First-principles data

According to r²SCAN+rVV10, SnCuO₂ (P4mm) (remark: doubtful: it includes the strain energy of another functional's geometry) has an energy of formation of -0.98 eV/atom.

At the MACE-MPA-0 (machine-learned potential) level, PtZnSb₃ (I4mm) (remark: doubtful: it includes the strain energy of another functional's geometry) shows an energy of formation of 0.05 eV/atom.

In experiments on Ag0.5Au0.5 (alloy, Fm-3m), the formation enthalpy is -0.95 kcal/mol, or -0.0412 eV/atom (solid solution). According to AM05, AgAu (R-3m) has an energy of formation of -0.04 eV/atom.

According to PET-MAD-S 1.6 (machine-learned potential), InAlGaSb₃ (Cm) has an energy of formation of -0.22 eV/atom.

At the MS2 level, Ta₂ZrN₃ (P-6) (remark: doubtful: it includes the strain energy of another functional's geometry) shows an energy of formation of -1.39 eV/atom.

According to PBE, Rb3GaP2 (C2/c) has an energy of formation of -0.37 eV/atom.

At the PBE level, NaLiBi2O6 (R3) (remark: doubtful: it includes the strain energy of another functional's geometry) shows an energy of formation of -1.14 eV/atom.

At the LAK level, Ge₂Au₂Te₅ (P-3m1) (remark: doubtful: it includes the strain energy of another functional's geometry) shows an energy of formation of 0.09 eV/atom.

When AgCl (Fm-3m) is measured, the formation enthalpy is -127 kJ/mol (298.15 K). According to PBEsol, rock-salt AgCl (Fm-3m) has an energy of formation of -0.58 eV/atom.

At the RPBE level, In2GaSb3 (P3m1) (remark: doubtful: it includes the strain energy of another functional's geometry) shows an energy of formation of -0.14 eV/atom.

At the r2SCAN level, scandium aluminate (R3m) (remark: doubtful: it includes the strain energy of another functional's geometry) shows an energy of formation of -3.58 eV/atom.

According to PBE, SnPb₃ (Fm-3m) has an energy of formation of 0.04 eV/atom.